Calculated properties

Al2BiSb (space group P-4m2, No. 115), temperature: 300, mass of: Bi, mass: 74.9 by Boltzmann equation in r²SCAN+rVV10, with Bi's mass set to 74.9 => average lattice thermal conductivity at 300 K (BTE, r2SCAN) with the atomic mass of one element changed 36.33 W/m-K, phonon thermal conductivity κph in the highest-κ direction at 300 K, from the Boltzmann equation with r2SCAN and a modified mass for one element 37.80 W/m-K, minimum over directions of the lattice thermal conductivity κl at 300 K from r2SCAN Boltzmann transport with mass substitution on one element 33.40 W/m-K, κ_lat anisotropy ratio (max/min) at 300 K from the r2SCAN phonon BTE with mass substitution on a single element 1.13, direction-averaged κL at 300 K without isotope scattering (r2SCAN phonon BTE, modified atomic mass for one element) 36.84 W/m-K, r²SCAN BTE mode-averaged phonon linewidth normalized by frequency at 300 K with mass substitution on one element 0.30 %
Hg2Mo2O7 (space group P-1, No. 2), temperature: 300, mass of: Hg, mass: 107.9 by Boltzmann equation in r²SCAN, with Hg's mass set to 107.9 => average lattice thermal conductivity at 300 K (BTE, r2SCAN) with the atomic mass of one element changed 2.20 W/m-K, phonon thermal conductivity κph in the highest-κ direction at 300 K, from the Boltzmann equation with r2SCAN and a modified mass for one element 3.56 W/m-K, minimum over directions of the lattice thermal conductivity κl at 300 K from r2SCAN Boltzmann transport with mass substitution on one element 1.13 W/m-K, κ_lat anisotropy ratio (max/min) at 300 K from the r2SCAN phonon BTE with mass substitution on a single element 3.14, direction-averaged κL at 300 K without isotope scattering (r2SCAN phonon BTE, modified atomic mass for one element) 2.21 W/m-K, r²SCAN BTE mode-averaged phonon linewidth normalized by frequency at 300 K with mass substitution on one element 3.05 %
LaVN3 (space group P1, No. 1), temperature: 300, grain: 20, mass of: V, mass: 180.9 by Boltzmann equation in r²SCAN, with V's mass set to 180.9 => average lattice thermal conductivity at 300 K (BTE, r2SCAN) with the atomic mass of one element changed 7.62 W/m-K, phonon thermal conductivity κph in the highest-κ direction at 300 K, from the Boltzmann equation with r2SCAN and a modified mass for one element 10.00 W/m-K, minimum over directions of the lattice thermal conductivity κl at 300 K from r2SCAN Boltzmann transport with mass substitution on one element 5.92 W/m-K, κ_lat anisotropy ratio (max/min) at 300 K from the r2SCAN phonon BTE with mass substitution on a single element 1.69, direction-averaged κL at 300 K without isotope scattering (r2SCAN phonon BTE, modified atomic mass for one element) 7.63 W/m-K, r²SCAN BTE mode-averaged phonon linewidth normalized by frequency at 300 K with mass substitution on one element 1.38 %
CdZn2S3 (space group Cmc2_1, No. 36), temperature: 300, mass of: Cd, mass: 200.6 by Boltzmann equation in r²SCAN, with Cd's mass set to 200.6 => average lattice thermal conductivity at 300 K (BTE, r2SCAN) with the atomic mass of one element changed 8.11 W/m-K, phonon thermal conductivity κph in the highest-κ direction at 300 K, from the Boltzmann equation with r2SCAN and a modified mass for one element 8.27 W/m-K, minimum over directions of the lattice thermal conductivity κl at 300 K from r2SCAN Boltzmann transport with mass substitution on one element 7.96 W/m-K, κ_lat anisotropy ratio (max/min) at 300 K from the r2SCAN phonon BTE with mass substitution on a single element 1.04, direction-averaged κL at 300 K without isotope scattering (r2SCAN phonon BTE, modified atomic mass for one element) 8.39 W/m-K, r²SCAN BTE mode-averaged phonon linewidth normalized by frequency at 300 K with mass substitution on one element 1.10 %
Ga2AlSb3 (space group I-4m2, No. 119), temperature: 300, mass of: Ga, mass: 114.8 by Boltzmann equation in r²SCAN+rVV10, with Ga's mass set to 114.8 => average lattice thermal conductivity at 300 K (BTE, r2SCAN) with the atomic mass of one element changed 18.80 W/m-K, phonon thermal conductivity κph in the highest-κ direction at 300 K, from the Boltzmann equation with r2SCAN and a modified mass for one element 21.43 W/m-K, minimum over directions of the lattice thermal conductivity κl at 300 K from r2SCAN Boltzmann transport with mass substitution on one element 13.56 W/m-K, κ_lat anisotropy ratio (max/min) at 300 K from the r2SCAN phonon BTE with mass substitution on a single element 1.58, direction-averaged κL at 300 K without isotope scattering (r2SCAN phonon BTE, modified atomic mass for one element) 19.16 W/m-K, r²SCAN BTE mode-averaged phonon linewidth normalized by frequency at 300 K with mass substitution on one element 0.55 %
LuSnSbO6 (space group P312, No. 149), temperature: 300, mass of: Lu, mass: 45.0 by Boltzmann equation in r²SCAN, with Lu's mass set to 45 => average lattice thermal conductivity at 300 K (BTE, r2SCAN) with the atomic mass of one element changed 15.11 W/m-K, phonon thermal conductivity κph in the highest-κ direction at 300 K, from the Boltzmann equation with r2SCAN and a modified mass for one element 17.21 W/m-K, minimum over directions of the lattice thermal conductivity κl at 300 K from r2SCAN Boltzmann transport with mass substitution on one element 10.90 W/m-K, κ_lat anisotropy ratio (max/min) at 300 K from the r2SCAN phonon BTE with mass substitution on a single element 1.58, direction-averaged κL at 300 K without isotope scattering (r2SCAN phonon BTE, modified atomic mass for one element) 15.38 W/m-K, r²SCAN BTE mode-averaged phonon linewidth normalized by frequency at 300 K with mass substitution on one element 0.94 %
Mg2CdTe3 (space group Cc, No. 9), temperature: 300, mass of: Mg, mass: 112.4 by Boltzmann equation in r²SCAN, with Mg's mass set to 112.4 => average lattice thermal conductivity at 300 K (BTE, r2SCAN) with the atomic mass of one element changed 6.14 W/m-K, phonon thermal conductivity κph in the highest-κ direction at 300 K, from the Boltzmann equation with r2SCAN and a modified mass for one element 6.55 W/m-K, minimum over directions of the lattice thermal conductivity κl at 300 K from r2SCAN Boltzmann transport with mass substitution on one element 5.78 W/m-K, κ_lat anisotropy ratio (max/min) at 300 K from the r2SCAN phonon BTE with mass substitution on a single element 1.13, direction-averaged κL at 300 K without isotope scattering (r2SCAN phonon BTE, modified atomic mass for one element) 6.26 W/m-K, r²SCAN BTE mode-averaged phonon linewidth normalized by frequency at 300 K with mass substitution on one element 1.52 %
Cu3Ga3SiSe8 (space group P-4, No. 81), temperature: 300, mass of: Se, mass: 127.6 by Boltzmann equation in r²SCAN, with Se's mass set to 127.6 => average lattice thermal conductivity at 300 K (BTE, r2SCAN) with the atomic mass of one element changed 6.55 W/m-K, phonon thermal conductivity κph in the highest-κ direction at 300 K, from the Boltzmann equation with r2SCAN and a modified mass for one element 7.19 W/m-K, minimum over directions of the lattice thermal conductivity κl at 300 K from r2SCAN Boltzmann transport with mass substitution on one element 6.23 W/m-K, κ_lat anisotropy ratio (max/min) at 300 K from the r2SCAN phonon BTE with mass substitution on a single element 1.15, direction-averaged κL at 300 K without isotope scattering (r2SCAN phonon BTE, modified atomic mass for one element) 6.68 W/m-K, r²SCAN BTE mode-averaged phonon linewidth normalized by frequency at 300 K with mass substitution on one element 1.22 %
Zn4TeS3 (space group R3m), temperature: 300, grain: 20, mass of: Zn, mass: 32.1 by Boltzmann equation in r²SCAN+rVV10, with Zn's mass set to 32.1 => average lattice thermal conductivity at 300 K (BTE, r2SCAN) with the atomic mass of one element changed 12.67 W/m-K, phonon thermal conductivity κph in the highest-κ direction at 300 K, from the Boltzmann equation with r2SCAN and a modified mass for one element 15.08 W/m-K, minimum over directions of the lattice thermal conductivity κl at 300 K from r2SCAN Boltzmann transport with mass substitution on one element 7.85 W/m-K, κ_lat anisotropy ratio (max/min) at 300 K from the r2SCAN phonon BTE with mass substitution on a single element 1.92, direction-averaged κL at 300 K without isotope scattering (r2SCAN phonon BTE, modified atomic mass for one element) 13.30 W/m-K, r²SCAN BTE mode-averaged phonon linewidth normalized by frequency at 300 K with mass substitution on one element 1.00 %
Y2O2Se (space group P-3m1), temperature: 300, mass of: Se, mass: 32.1 by Boltzmann equation in r²SCAN, with Se's mass set to 32.1 => average lattice thermal conductivity at 300 K (BTE, r2SCAN) with the atomic mass of one element changed 14.16 W/m-K, phonon thermal conductivity κph in the highest-κ direction at 300 K, from the Boltzmann equation with r2SCAN and a modified mass for one element 15.51 W/m-K, minimum over directions of the lattice thermal conductivity κl at 300 K from r2SCAN Boltzmann transport with mass substitution on one element 11.46 W/m-K, κ_lat anisotropy ratio (max/min) at 300 K from the r2SCAN phonon BTE with mass substitution on a single element 1.35, direction-averaged κL at 300 K without isotope scattering (r2SCAN phonon BTE, modified atomic mass for one element) 14.28 W/m-K, r²SCAN BTE mode-averaged phonon linewidth normalized by frequency at 300 K with mass substitution on one element 1.17 %
CaAs2O6 (space group P-31m, No. 162), temperature: 300, mass of: Ca, mass: 87.6 by Boltzmann equation in r²SCAN, with Ca's mass set to 87.6 => average lattice thermal conductivity at 300 K (BTE, r2SCAN) with the atomic mass of one element changed 14.83 W/m-K, phonon thermal conductivity κph in the highest-κ direction at 300 K, from the Boltzmann equation with r2SCAN and a modified mass for one element 18.22 W/m-K, minimum over directions of the lattice thermal conductivity κl at 300 K from r2SCAN Boltzmann transport with mass substitution on one element 8.03 W/m-K, κ_lat anisotropy ratio (max/min) at 300 K from the r2SCAN phonon BTE with mass substitution on a single element 2.27, direction-averaged κL at 300 K without isotope scattering (r2SCAN phonon BTE, modified atomic mass for one element) 15.08 W/m-K, r²SCAN BTE mode-averaged phonon linewidth normalized by frequency at 300 K with mass substitution on one element 0.84 %
Gd5Y3O12 (space group I212121), temperature: 300, mass of: Y, mass: 157.2 by Boltzmann equation in r²SCAN, with Y's mass set to 157.2 (remark: without scattering by spins) => average lattice thermal conductivity at 300 K (BTE, r2SCAN) with the atomic mass of one element changed 10.92 W/m-K, phonon thermal conductivity κph in the highest-κ direction at 300 K, from the Boltzmann equation with r2SCAN and a modified mass for one element 11.05 W/m-K, minimum over directions of the lattice thermal conductivity κl at 300 K from r2SCAN Boltzmann transport with mass substitution on one element 10.81 W/m-K, κ_lat anisotropy ratio (max/min) at 300 K from the r2SCAN phonon BTE with mass substitution on a single element 1.02, direction-averaged κL at 300 K without isotope scattering (r2SCAN phonon BTE, modified atomic mass for one element) 10.98 W/m-K, lattice thermal conductivity along the a axis at 300 K from the Boltzmann transport equation in r2SCAN with the atomic mass of one element changed 11.05 W/m-K
rocksaline MgMoN2, temperature: 300, grain: 20, mass of: Mg, mass: 47.9 by Boltzmann equation in r²SCAN, with Mg's mass set to 47.9 => average lattice thermal conductivity at 300 K (BTE, r2SCAN) with the atomic mass of one element changed 54.35 W/m-K, phonon thermal conductivity κph in the highest-κ direction at 300 K, from the Boltzmann equation with r2SCAN and a modified mass for one element 62.20 W/m-K, minimum over directions of the lattice thermal conductivity κl at 300 K from r2SCAN Boltzmann transport with mass substitution on one element 38.63 W/m-K, κ_lat anisotropy ratio (max/min) at 300 K from the r2SCAN phonon BTE with mass substitution on a single element 1.61, direction-averaged κL at 300 K without isotope scattering (r2SCAN phonon BTE, modified atomic mass for one element) 75.53 W/m-K, r²SCAN BTE mode-averaged phonon linewidth normalized by frequency at 300 K with mass substitution on one element 0.34 %
CdAlSbS (space group R3m, No. 160), temperature: 300, mass of: Cd, mass: 159.3 by Boltzmann equation in r²SCAN+rVV10, with Cd's mass set to 159.3 => average lattice thermal conductivity at 300 K (BTE, r2SCAN) with the atomic mass of one element changed 9.07 W/m-K, phonon thermal conductivity κph in the highest-κ direction at 300 K, from the Boltzmann equation with r2SCAN and a modified mass for one element 9.81 W/m-K, minimum over directions of the lattice thermal conductivity κl at 300 K from r2SCAN Boltzmann transport with mass substitution on one element 7.60 W/m-K, κ_lat anisotropy ratio (max/min) at 300 K from the r2SCAN phonon BTE with mass substitution on a single element 1.29, direction-averaged κL at 300 K without isotope scattering (r2SCAN phonon BTE, modified atomic mass for one element) 9.41 W/m-K, r²SCAN BTE mode-averaged phonon linewidth normalized by frequency at 300 K with mass substitution on one element 0.89 %
Mg2AsN3 (space group Cmc21), temperature: 300, mass of: As, mass: 28.0 by Boltzmann equation in r²SCAN, with As's mass set to 28 => average lattice thermal conductivity at 300 K (BTE, r2SCAN) with the atomic mass of one element changed 46.36 W/m-K, phonon thermal conductivity κph in the highest-κ direction at 300 K, from the Boltzmann equation with r2SCAN and a modified mass for one element 52.83 W/m-K, minimum over directions of the lattice thermal conductivity κl at 300 K from r2SCAN Boltzmann transport with mass substitution on one element 40.54 W/m-K, κ_lat anisotropy ratio (max/min) at 300 K from the r2SCAN phonon BTE with mass substitution on a single element 1.30, direction-averaged κL at 300 K without isotope scattering (r2SCAN phonon BTE, modified atomic mass for one element) 48.58 W/m-K, r²SCAN BTE mode-averaged phonon linewidth normalized by frequency at 300 K with mass substitution on one element 0.58 %
Sr3CaO4 (space group Imm2, No. 44), temperature: 300, mass of: Sr, mass: 24.3 by Boltzmann equation in r²SCAN, with Sr's mass set to 24.3 => average lattice thermal conductivity at 300 K (BTE, r2SCAN) with the atomic mass of one element changed 18.47 W/m-K, phonon thermal conductivity κph in the highest-κ direction at 300 K, from the Boltzmann equation with r2SCAN and a modified mass for one element 25.00 W/m-K, minimum over directions of the lattice thermal conductivity κl at 300 K from r2SCAN Boltzmann transport with mass substitution on one element 14.61 W/m-K, κ_lat anisotropy ratio (max/min) at 300 K from the r2SCAN phonon BTE with mass substitution on a single element 1.71, direction-averaged κL at 300 K without isotope scattering (r2SCAN phonon BTE, modified atomic mass for one element) 18.59 W/m-K, r²SCAN BTE mode-averaged phonon linewidth normalized by frequency at 300 K with mass substitution on one element 1.50 %
Ba2La2MgZr3O12 (space group P1, No. 1), temperature: 300, mass of: Ba, mass: 87.6 by Boltzmann equation in r²SCAN, with Ba's mass set to 87.6 => average lattice thermal conductivity at 300 K (BTE, r2SCAN) with the atomic mass of one element changed 2.10 W/m-K, phonon thermal conductivity κph in the highest-κ direction at 300 K, from the Boltzmann equation with r2SCAN and a modified mass for one element 2.25 W/m-K, minimum over directions of the lattice thermal conductivity κl at 300 K from r2SCAN Boltzmann transport with mass substitution on one element 2.01 W/m-K, κ_lat anisotropy ratio (max/min) at 300 K from the r2SCAN phonon BTE with mass substitution on a single element 1.12, direction-averaged κL at 300 K without isotope scattering (r2SCAN phonon BTE, modified atomic mass for one element) 2.11 W/m-K, r²SCAN BTE mode-averaged phonon linewidth normalized by frequency at 300 K with mass substitution on one element 3.69 %
Cd2TeSe (space group P-4m2, No. 115), temperature: 300, mass of: Se, mass: 127.6 by Boltzmann equation in r²SCAN+rVV10, with Se's mass set to 127.6 => average lattice thermal conductivity at 300 K (BTE, r2SCAN) with the atomic mass of one element changed 3.70 W/m-K, phonon thermal conductivity κph in the highest-κ direction at 300 K, from the Boltzmann equation with r2SCAN and a modified mass for one element 3.78 W/m-K, minimum over directions of the lattice thermal conductivity κl at 300 K from r2SCAN Boltzmann transport with mass substitution on one element 3.52 W/m-K, κ_lat anisotropy ratio (max/min) at 300 K from the r2SCAN phonon BTE with mass substitution on a single element 1.07, direction-averaged κL at 300 K without isotope scattering (r2SCAN phonon BTE, modified atomic mass for one element) 3.73 W/m-K, r²SCAN BTE mode-averaged phonon linewidth normalized by frequency at 300 K with mass substitution on one element 2.74 %
Cd2Sn2Bi3P (space group C2, No. 5), temperature: 300, mass of: Bi, mass: 121.8 by Boltzmann equation in r²SCAN+rVV10, with Bi's mass set to 121.8 (remark: without scattering by electrons; metallic, and in good metals electrons carry most of the heat; the lattice part leaves out scattering by electrons, so may be too high) => average lattice thermal conductivity at 300 K (BTE, r2SCAN) with the atomic mass of one element changed 1.17 W/m-K, phonon thermal conductivity κph in the highest-κ direction at 300 K, from the Boltzmann equation with r2SCAN and a modified mass for one element 1.26 W/m-K, minimum over directions of the lattice thermal conductivity κl at 300 K from r2SCAN Boltzmann transport with mass substitution on one element 1.05 W/m-K, κ_lat anisotropy ratio (max/min) at 300 K from the r2SCAN phonon BTE with mass substitution on a single element 1.20, direction-averaged κL at 300 K without isotope scattering (r2SCAN phonon BTE, modified atomic mass for one element) 1.17 W/m-K, lattice thermal conductivity along the a axis at 300 K from the Boltzmann transport equation in r2SCAN with the atomic mass of one element changed 1.12 W/m-K
β-gold monoselenide, temperature: 300, mass of: Se, mass: 197.0 by Boltzmann equation in r²SCAN+rVV10, with Se's mass set to 197 (remark: without scattering by electrons) => average lattice thermal conductivity at 300 K (BTE, r2SCAN) with the atomic mass of one element changed 5.33 W/m-K, phonon thermal conductivity κph in the highest-κ direction at 300 K, from the Boltzmann equation with r2SCAN and a modified mass for one element 9.93 W/m-K, minimum over directions of the lattice thermal conductivity κl at 300 K from r2SCAN Boltzmann transport with mass substitution on one element 1.59 W/m-K, κ_lat anisotropy ratio (max/min) at 300 K from the r2SCAN phonon BTE with mass substitution on a single element 6.23, direction-averaged κL at 300 K without isotope scattering (r2SCAN phonon BTE, modified atomic mass for one element) 5.42 W/m-K, lattice thermal conductivity along the a axis at 300 K from the Boltzmann transport equation in r2SCAN with the atomic mass of one element changed 1.99 W/m-K
stannite-type Cu2ZnSiTe4, temperature: 300, grain: 1, mass of: Te, mass: 31.0 by Boltzmann equation in r²SCAN, with Te's mass set to 31 => average lattice thermal conductivity at 300 K (BTE, r2SCAN) with the atomic mass of one element changed 10.20 W/m-K, phonon thermal conductivity κph in the highest-κ direction at 300 K, from the Boltzmann equation with r2SCAN and a modified mass for one element 10.87 W/m-K, minimum over directions of the lattice thermal conductivity κl at 300 K from r2SCAN Boltzmann transport with mass substitution on one element 8.87 W/m-K, κ_lat anisotropy ratio (max/min) at 300 K from the r2SCAN phonon BTE with mass substitution on a single element 1.23, direction-averaged κL at 300 K without isotope scattering (r2SCAN phonon BTE, modified atomic mass for one element) 10.49 W/m-K, r²SCAN BTE mode-averaged phonon linewidth normalized by frequency at 300 K with mass substitution on one element 1.95 %
Mg2CdZn2Se5 (space group Imm2, No. 44), temperature: 300, grain: 20, mass of: Mg, mass: 112.4 by Boltzmann equation in r²SCAN, with Mg's mass set to 112.4 => average lattice thermal conductivity at 300 K (BTE, r2SCAN) with the atomic mass of one element changed 7.18 W/m-K, phonon thermal conductivity κph in the highest-κ direction at 300 K, from the Boltzmann equation with r2SCAN and a modified mass for one element 8.09 W/m-K, minimum over directions of the lattice thermal conductivity κl at 300 K from r2SCAN Boltzmann transport with mass substitution on one element 5.88 W/m-K, κ_lat anisotropy ratio (max/min) at 300 K from the r2SCAN phonon BTE with mass substitution on a single element 1.38, direction-averaged κL at 300 K without isotope scattering (r2SCAN phonon BTE, modified atomic mass for one element) 7.38 W/m-K, r²SCAN BTE mode-averaged phonon linewidth normalized by frequency at 300 K with mass substitution on one element 1.38 %
BaLu2O4 (space group Pnma, No. 62), temperature: 300, grain: 20, mass of: O, mass: 60.0 by Boltzmann equation in r²SCAN, with O's mass set to 60 => average lattice thermal conductivity at 300 K (BTE, r2SCAN) with the atomic mass of one element changed 4.18 W/m-K, phonon thermal conductivity κph in the highest-κ direction at 300 K, from the Boltzmann equation with r2SCAN and a modified mass for one element 6.56 W/m-K, minimum over directions of the lattice thermal conductivity κl at 300 K from r2SCAN Boltzmann transport with mass substitution on one element 2.83 W/m-K, κ_lat anisotropy ratio (max/min) at 300 K from the r2SCAN phonon BTE with mass substitution on a single element 2.32, direction-averaged κL at 300 K without isotope scattering (r2SCAN phonon BTE, modified atomic mass for one element) 4.20 W/m-K, r²SCAN BTE mode-averaged phonon linewidth normalized by frequency at 300 K with mass substitution on one element 1.58 %
reidite (zirconium(IV) silicate) (space group I4_1/a, No. 88), temperature: 300, mass of: O, mass: 60.0 by Boltzmann equation in r²SCAN, with O's mass set to 60 => average lattice thermal conductivity at 300 K (BTE, r2SCAN) with the atomic mass of one element changed 12.56 W/m-K, phonon thermal conductivity κph in the highest-κ direction at 300 K, from the Boltzmann equation with r2SCAN and a modified mass for one element 14.11 W/m-K, minimum over directions of the lattice thermal conductivity κl at 300 K from r2SCAN Boltzmann transport with mass substitution on one element 9.46 W/m-K, κ_lat anisotropy ratio (max/min) at 300 K from the r2SCAN phonon BTE with mass substitution on a single element 1.49, direction-averaged κL at 300 K without isotope scattering (r2SCAN phonon BTE, modified atomic mass for one element) 12.78 W/m-K, r²SCAN BTE mode-averaged phonon linewidth normalized by frequency at 300 K with mass substitution on one element 0.73 %